Computed values

Within DFT (PBE), orthorhombic Nb$_3$WSi$_8$ [Immm, orthorhombic] is found to have a cell volume per atom of 14.5 A^3/atom.

Within GFN1-xTB (tight binding), GaAl2P2As [Imm2] is found to have a cell volume per atom of 21.9 A^3/atom.

orthorhombic VRuNb$_2$O$_8$ [Immm, orthorhombic] was studied in DFT (PBEsol) (remark: doubtful), where its cell volume per atom equals 10.9 A^3/atom.

Within MACE-MPA-0 (machine-learned potential), tetragonal Sr$_2$TiNbO$_6$ [I4/m, tetragonal] is found to have a cell volume per atom of 12.9 A^3/atom.